Simulation summary

Mn₄FePtNi₄ [P4mm, tetragonal] was studied in PET-OMat-S (machine-learned potential) (remark: doubtful: it relaxed to a cell whose proportions differ from the given one's by over 8%), where its formation energy per atom equals -0.05 eV atom⁻¹. Ta₂AuAl [P4/mmm, tetragonal] was studied in DFT-PBEsol, where its formation energy per atom equals -0.18 eV atom⁻¹. Ba₃In₂Ge₂ [Immm, orthorhombic] was studied in DFT-HSE06 (remark: doubtful: it includes the strain energy of another functional's geometry), where its formation energy per atom equals -0.58 eV atom⁻¹. Within r2SCAN+SOC, K₂NaBi [P6₃/mmc, hexagonal] (remark: doubtful: it includes the strain energy of another functional's geometry) is found to have a formation energy per atom of -0.52 eV atom⁻¹. An ultrathin sheet of Tl₂ReBr₆ [C2/m, monoclinic] (1L) was studied in r2SCAN+rVV10 (remark: not the ground state), where its formation energy per atom equals -0.83 eV atom⁻¹. Ta₂WN₃ [P6̄m2, hexagonal] was studied in PET-OMat-S (machine-learned potential), where its formation energy per atom equals -0.86 eV atom⁻¹. Within BEEF-vdW, Sc₄AsS₂ [Cmcm, orthorhombic] (remark: doubtful: it includes the strain energy of another functional's geometry) is found to have a formation energy per atom of -1.49 eV atom⁻¹. Ca₃Au₉Sn₂ [C2/m, monoclinic] was studied in DFT-r2SCAN, where its formation energy per atom equals -0.53 eV atom⁻¹. HfSb [P2₁3, cubic] was studied in mBEEF, where its formation energy per atom equals -0.62 eV atom⁻¹. Within OFR2, manganese disilicide [I4/mmm, tetragonal] (remark: doubtful: it includes the strain energy of another functional's geometry) is found to have a formation energy per atom of -0.28 eV atom⁻¹. Within PET-OMat-S (machine-learned potential), HfTaNb₆ [Amm2, orthorhombic] is found to have a formation energy per atom of 0.03 eV atom⁻¹. Within DFT-HSE06, NbV₃Rh₄In₂ [Amm2, orthorhombic] is found to have a formation energy per atom of -0.52 eV atom⁻¹. Within DFT-HSE06, V₇Ru [I4/mmm, tetragonal] (remark: doubtful: it includes the strain energy of another functional's geometry) is found to have a formation energy per atom of -0.24 eV atom⁻¹. Within DFT-PBEsol, IrRu₃Cu₂ [P3̄m1, trigonal] is found to have a formation energy per atom of 0.14 eV atom⁻¹. Within DFT-PBEsol, YNiZn₄ [P6̄m2, hexagonal] is found to have a formation energy per atom of -0.37 eV atom⁻¹. Hf4TiZn5 [P4/mmm] was studied in r2SCAN+SOC (remark: doubtful: it includes the strain energy of another functional's geometry), where its formation energy per atom equals -0.23 eV atom⁻¹. Within DFT-PBEsol, Ag₃ZnIn₈ [Pm3̄m, cubic] is found to have a formation energy per atom of -0.02 eV atom⁻¹. Within r2SCAN+rVV10, VWO4 [I41md] (remark: doubtful: it includes the strain energy of another functional's geometry) is found to have a formation energy per atom of -2.41 eV atom⁻¹. Within DFT-PBEsol, SrPtSbAs [Amm2] is found to have a formation energy per atom of -0.78 eV atom⁻¹. Within PBEsol+D3(BJ), Zn4Sn4PNAs6 [P1] (remark: doubtful: it includes the strain energy of another functional's geometry) is found to have a formation energy per atom of -0.05 eV atom⁻¹. An ultrathin sheet of Ni₅AsTe₂ [I4/mmm, tetragonal] (1L) was studied in rMS-RPBEl (remark: doubtful: it includes the strain energy of another functional's geometry), where its formation energy per atom equals -0.24 eV atom⁻¹. RbO₄Br [Pnma, orthorhombic] was studied in SCAN (remark: doubtful: it includes the strain energy of another functional's geometry), where its formation energy per atom equals -0.51 eV atom⁻¹. Y₂Co₃Al [R3̄m, rhombohedral] was studied in DFT-PBEsol, where its formation energy per atom equals -0.31 eV atom⁻¹. Within r2SCAN+D3(BJ)+SOC, BaPtAuBiSb [P21/m] (remark: doubtful: it includes the strain energy of another functional's geometry) is found to have a formation energy per atom of -0.72 eV atom⁻¹. Sc₃InS₆ [R3, rhombohedral] was studied in rev-vdW-DF2 (remark: doubtful: it includes the strain energy of another functional's geometry), where its formation energy per atom equals -1.69 eV atom⁻¹. RbCl₃ [R3̄m, rhombohedral] was studied in DFT-HSE06, where its formation energy per atom equals -1.04 eV atom⁻¹. A sheet of SrGe2As2 [R-3m] (1 layer) was studied in rev-vdW-DF2, where its formation energy per atom equals -0.32 eV atom⁻¹. Within DFT-r2SCAN, In4GaB3Sb8 [P3m1] is found to have a formation energy per atom of 0.23 eV atom⁻¹. Within PET-MAD-S 1.6 (machine-learned potential), Si₃C₂Ge [Pmn2₁, orthorhombic] is found to have a formation energy per atom of 0.05 eV atom⁻¹. Within optB86b-vdW, Ni2AuCu [P4mm] (remark: doubtful: it includes the strain energy of another functional's geometry) is found to have a formation energy per atom of 0.07 eV atom⁻¹. Within DFT-PBEsol, SrCaS2 [I41/amd] is found to have a formation energy per atom of -2.18 eV atom⁻¹. Within AM05, Ba₃La₂Y₂O₉ [R3, rhombohedral] (remark: doubtful: it includes the strain energy of another functional's geometry) is found to have a formation energy per atom of -3.22 eV atom⁻¹.